First-principles data

BeMoO4 (F-43m); PBEsol; lowest optical phonon at the zone centre (negative if imaginary): 27.32 cm⁻¹; mean electronic relative permittivity: 2.598; long-wavelength refractive index (mean over directions): 1.612; birefringence (extraordinary less ordinary index): 0.000
CdZnS2 (P-4m2), -2.4% biaxial strain in the (001) plane; Stillinger-Weber (force field); lowest optical phonon at the zone centre (negative if imaginary): 134.9 cm⁻¹